Task: estimate the ωB97M-V//r2SCAN+rVV10 result for EtSH adsorbed on hydroxylated monoclinic HfO2(001), with 7.6 bridging OH per nm² (coverage 0.95 per nm², intact) (remark: not checked against measurements).
Answer: adsorption energy E_ads (negative = exothermic) -0.93 eV

Q: What does r2SCAN+rVV10 give for PhSH adsorbed on bare RuO2(110) (coverage 0.85 per nm², intact) (remark: this method missed its lab check; the slab's magnetism is unchecked; the slab's magnetism is probably much exaggerated; at best metastable, as a reacted form is lower in r2SCAN+rVV10)?
A: The adsorption energy E_ads (negative = exothermic) is -2.28 eV.

Task: estimate the ωB97M-V//r2SCAN+rVV10 result for SiH3(NMe2) adsorbed on amorphous Si3N4 with 4.3 NH2 and 4.3 NH per nm² (coverage 0.86 per nm², intact) (remark: not checked against measurements; one small patch, and a learned potential made the glass; the surface is metastable, as it has a lower form).
Answer: adsorption energy E_ads (negative = exothermic) -0.64 eV

Task: estimate the rev-vdW-DF2//r2SCAN+rVV10 result for AlMe2Cl adsorbed on hydroxylated wurtzite ZnO(0001), with 5.6 bridging OH per nm² (coverage 0.92 per nm², intact) (remark: not checked against measurements; the slab has an unscreened polarization field; counts from the monomer, though the vapour can be largely dimers; at best metastable, as a reacted form is lower in r2SCAN+rVV10; a bond of the surface opens).
Answer: adsorption energy E_ads (negative = exothermic) -2.78 eV

Task: estimate the rev-vdW-DF2 result for (CH3)2NNH2 adsorbed on Rh(111) precovered with 6.0 N per nm² (1.01 nm² cell) (remark: this method missed its lab check on clean surfaces; the layer has a lower arrangement that the search missed).
Answer: E_ads (negative if bound) -1.74 eV and E_ads − E_ads(clean surface), positive if weaker -0.04 eV

Task: estimate the HSE06-D3//r2SCAN+rVV10 result for N,N'-diisopropylformamidine adsorbed on hydroxylated α-Al2O3(0001), with 15.3 bridging OH per nm² (coverage 0.73 per nm², intact) (remark: not checked against measurements).
Answer: adsorption energy E_ads (negative = exothermic) -1.13 eV

Q: What does r2SCAN+rVV10 give for tBuCOOH adsorbed on TiN(111), with a full layer of O in the places of the next N (coverage 1.08 per nm², intact) (remark: not checked against measurements; an idealized termination; at best metastable, as a reacted form is lower in r2SCAN+rVV10; a bond of the surface opens)?
A: The adsorption energy E_ads (negative = exothermic) is -0.95 eV.

Task: estimate the rev-vdW-DF2 result for atomic Cl adsorbed on bare cubic TaN(100), distorted (coverage 0.65 per nm²) (remark: the same calculation in r2SCAN+rVV10 missed its lab check; the thin slab distorts; the surface is metastable, as it has a lower form).
Answer: adsorption energy E_ads (negative = exothermic) -4.36 eV and ΔE_ads relative to ½ Cl2(g) -2.94 eV

Task: estimate the optB88-vdW//rev-vdW-DF2 result for RuF4 adsorbed on an aluminum-terminated RuAl(100) slab precovered with 11.2 fluorine atoms per nm² (1.07 nm² cell) (remark: the same calculation in rev-vdW-DF2 missed its lab check on clean surfaces; the surface itself rearranges; the layer rearranges into a higher form than its reference, and a lower one may exist).
Answer: E_ads (negative if bound) -5.28 eV and E_ads − E_ads(clean surface), positive if weaker 3.34 eV

Task: estimate the RPA@PBEsol//r2SCAN+rVV10 result for CO adsorbed on bare Pd(111) (coverage 0.95 per nm², intact).
Answer: adsorption energy E_ads (negative = exothermic) -1.48 eV

Q: What does optB88-vdW//rev-vdW-DF2 give for cyclo[CH(SiCl3)CHCHCHCH] adsorbed on Si-terminated C54-TiSi2(111) (remark: the same calculation in rev-vdW-DF2 missed its lab check)?
A: The E_ads (negative if bound) is -0.90 eV and the formation energy w.r.t. HCl(g) + SiH4(g) + CH4(g) + H2(g) is 2.42 eV.

Task: estimate the RPBE//rev-vdW-DF2 result for the MoOCl4 adsorbate on a Mo/Si-terminated (110) slab of tetragonal MoSi2 (remark: the same calculation in rev-vdW-DF2 missed its lab check).
Answer: E_ads (negative if bound) -3.04 eV and formation energy relative to Mo(s), HCl(g), H2O(g) and H2(g) -3.72 eV